Calculated properties

formula & space group & case & functional & remark & result \\
\hline
monoclinic zirconia & - & nearest-neighbor Si$_{Zr}$–Cl$_{O}$ pair, in its lowest form at each charge & r²SCAN & not checked against measurements & min eig(P$_{ij}$), elastic dipole tensor, q = +1, E$_{F}$ − E$_{VBM}$ = 0 (positive for expansion) -7.3 eV; intermediate principal value of the force dipole tensor (elastic dipole, positive for dilation of the crystal) in the +1 charge state, E$_{F}$ at the valence band top 0.1 eV; maximum eigenvalue of the elastic dipole tensor P$_{ij}$ for q = +1 and E$_{F}$ = E$_{VBM}$ (positive = expansive) 16.2 eV \\
α-quartz germanium dioxide & - & nearest-neighbor Y$_{Ge}$–N$_{O}$ pair, in its lowest form at each charge & r²SCAN & the pair may not be bound; not checked against measurements & min eig(P$_{ij}$), elastic dipole tensor, q = -2, E$_{F}$ − E$_{VBM}$ = 0 (positive for expansion) -1.9 eV; intermediate principal value of the force dipole tensor (elastic dipole, positive for dilation of the crystal) in the -2 charge state, E$_{F}$ at the valence band top 3.4 eV; maximum eigenvalue of the elastic dipole tensor P$_{ij}$ for q = -2 and E$_{F}$ = E$_{VBM}$ (positive = expansive) 7.2 eV \\
alpha-alumina & R$\bar{3}$c & nearest-neighbor Si$_{Al}$–Si$_{Al}$ pair, in its lowest form at each charge & HSE & the pair may not be bound; not checked against measurements & min eig(P$_{ij}$), elastic dipole tensor, q = +2, E$_{F}$ − E$_{VBM}$ = 0 (positive for expansion) -13.2 eV; intermediate principal value of the force dipole tensor (elastic dipole, positive for dilation of the crystal) in the +2 charge state, E$_{F}$ at the valence band top -13.0 eV; maximum eigenvalue of the elastic dipole tensor P$_{ij}$ for q = +2 and E$_{F}$ = E$_{VBM}$ (positive = expansive) 4.3 eV \\
aluminum nitride & - & nearest-neighbor Va$_{Al}$–S$_{N}$ pair, in its lowest form at each charge & DD-r²SCAN & not checked against measurements & min eig(P$_{ij}$), elastic dipole tensor, q = -1, E$_{F}$ − E$_{VBM}$ = 0 (positive for expansion) 8.9 eV; intermediate principal value of the force dipole tensor (elastic dipole, positive for dilation of the crystal) in the -1 charge state, E$_{F}$ at the valence band top 16.9 eV; maximum eigenvalue of the elastic dipole tensor P$_{ij}$ for q = -1 and E$_{F}$ = E$_{VBM}$ (positive = expansive) 21.1 eV \\
ferroelectric orthorhombic hafnium oxide & - & nearest-neighbor Ta$_{Hf}$–Al$_{Hf}$ pair, in its lowest form at each charge & r²SCAN & the supercell may bias an open shell's anisotropy; not checked against measurements & min eig(P$_{ij}$), elastic dipole tensor, q = +1, E$_{F}$ − E$_{VBM}$ = 0 (positive for expansion) -12.6 eV; intermediate principal value of the force dipole tensor (elastic dipole, positive for dilation of the crystal) in the +1 charge state, E$_{F}$ at the valence band top -9.7 eV; maximum eigenvalue of the elastic dipole tensor P$_{ij}$ for q = +1 and E$_{F}$ = E$_{VBM}$ (positive = expansive) -2.8 eV \\
gallium nitride & - & nearest-neighbor Be$_{i}$–Sc$_{Ga}$ pair, in its lowest form at each charge & r²SCAN & not checked against measurements & min eig(P$_{ij}$), elastic dipole tensor, q = +2, E$_{F}$ − E$_{VBM}$ = 0 (positive for expansion) 12.8 eV; intermediate principal value of the force dipole tensor (elastic dipole, positive for dilation of the crystal) in the +2 charge state, E$_{F}$ at the valence band top 15.8 eV; maximum eigenvalue of the elastic dipole tensor P$_{ij}$ for q = +2 and E$_{F}$ = E$_{VBM}$ (positive = expansive) 18.9 eV \\
alpha-quartz silica & - & nearest-neighbor S$_{O}$–C$_{O}$ pair, in its lowest form at each charge & r²SCAN & the supercell may bias an open shell's anisotropy; not checked against measurements & min eig(P$_{ij}$), elastic dipole tensor, q = +1, E$_{F}$ − E$_{VBM}$ = 0 (positive for expansion) -4.5 eV; intermediate principal value of the force dipole tensor (elastic dipole, positive for dilation of the crystal) in the +1 charge state, E$_{F}$ at the valence band top 2.9 eV; maximum eigenvalue of the elastic dipole tensor P$_{ij}$ for q = +1 and E$_{F}$ = E$_{VBM}$ (positive = expansive) 7.7 eV \\
4H-silicon carbide & - & nearest-neighbor Mg$_{Si}$–Ga$_{Si}$ pair, in its lowest form at each charge & DD-r²SCAN & the pair may not be bound; not checked against measurements & min eig(P$_{ij}$), elastic dipole tensor, q = -2, E$_{F}$ − E$_{VBM}$ = 0 (positive for expansion) 15.3 eV; intermediate principal value of the force dipole tensor (elastic dipole, positive for dilation of the crystal) in the -2 charge state, E$_{F}$ at the valence band top 19.0 eV; maximum eigenvalue of the elastic dipole tensor P$_{ij}$ for q = -2 and E$_{F}$ = E$_{VBM}$ (positive = expansive) 20.4 eV \\
germanium & - & Pt$_{Ge}$ defect, in its lowest form at each charge & r²SCAN & the spin is unsure & min eig(P$_{ij}$), elastic dipole tensor, q = -1, E$_{F}$ − E$_{VBM}$ = 0 (positive for expansion) -5.9 eV; intermediate principal value of the force dipole tensor (elastic dipole, positive for dilation of the crystal) in the -1 charge state, E$_{F}$ at the valence band top -1.1 eV; maximum eigenvalue of the elastic dipole tensor P$_{ij}$ for q = -1 and E$_{F}$ = E$_{VBM}$ (positive = expansive) 7.3 eV \\
diamond cubic Si & Fd-3m & S on Si's site next to Sb on Si's site, in its lowest form at each charge & DD-r²SCAN & - & min eig(P$_{ij}$), elastic dipole tensor, q = +1, E$_{F}$ − E$_{VBM}$ = 0 (positive for expansion) 2.1 eV; intermediate principal value of the force dipole tensor (elastic dipole, positive for dilation of the crystal) in the +1 charge state, E$_{F}$ at the valence band top 2.1 eV; maximum eigenvalue of the elastic dipole tensor P$_{ij}$ for q = +1 and E$_{F}$ = E$_{VBM}$ (positive = expansive) 15.9 eV \\